Computed values

high-pressure orthorhombic FeP$_4$ / DFT-HSE06 / theoretical band gap E$_g$ 1.85 eV; vs experiment: FeP4 (monoclinic, P21/c): band gap = 0.32 eV (300 K, thermal gap, twice the resistivity activation energy, resistivity vs temperature)
V$_2$Zn$_4$O$_9$ in P2$_1$, No. 4 / DFT-HSE06 / theoretical band gap E$_g$ 4.25 eV